DFT-LDA predicts that a sheet of Sn2ZrS3Se3 in Cm (2 monolayers) (remark: doubtful) has an electron affinity χ of 5.80 eV.
DFT-LDA gives ordered SnS0.5Te0.5 (010) in Cm (t_film = 8.5 Å) an electron affinity χ of 3.97 eV.
HSE06@PBE predicts that the (11-20) surface of Al2GaP2As in P3m1 (3.9 Å film) has an electron affinity χ of 3.44 eV.
HSE06@PBE predicts that the (100) surface of GaAl2P3 in Imm2 (7.7 Å film) has an electron affinity χ of 4.03 eV.
r2SCAN meta-GGA gives the (11-20) surface of InAlSb2 in P3m1 (4.5 Å film) an electron affinity χ of 3.71 eV.
DFT (PBEsol) predicts that InAuTe2 (11-20) in R3m (t_film = 4.5 Å) has an electron affinity χ of 3.99 eV.
r2SCAN meta-GGA gives the (110) surface of chalcopyrite AgGaS2 in I-42d (14.0 Å film) an electron affinity χ of 4.21 eV.
r2SCAN+rVV10 predicts that MgNaF3 (001) in Pnma (t_film = 10.7 Å) has an electron affinity χ of 1.60 eV.
DFT (PBE) gives the (11-20) surface of AgCuI2 in P3m1 (4.3 Å film) an electron affinity χ of 2.36 eV.
r2SCAN meta-GGA predicts that a sheet of AgInI4 in P2/m (2 layers) has an electron affinity χ of 4.95 eV.
HSE06@PBE predicts that chalcopyrite SnZnP2 (110) in I-42d (t_film = 4.0 Å) has an electron affinity χ of 3.99 eV. In experiments on SnZnP2 (chalcopyrite, I-42d), the electron affinity is 4.25 eV.
DFT (PBEsol) gives a sheet of PbBr2 an electron affinity χ of 4.41 eV.
PBE+D3(BJ) predicts that a sheet of Al2MgS4 in R-3m (2 monolayers) has an electron affinity χ of 3.24 eV.
HSE06@PBE predicts that rhombohedral In2O3 (0001) (t_film = 4.9 Å) has an electron affinity χ of 4.12 eV. As measured, In2O3 (Ia-3) has an electron affinity of 4.3 eV.
PBE+D3(BJ) gives a sheet of Sb4S3SeTe2 in Pm (1 layer) (remark: doubtful) an electron affinity χ of 4.46 eV.
PBE+D3(BJ) predicts that a sheet of InGaSe2 in P3m1 (2 layers) (remark: doubtful) has an electron affinity χ of 4.67 eV.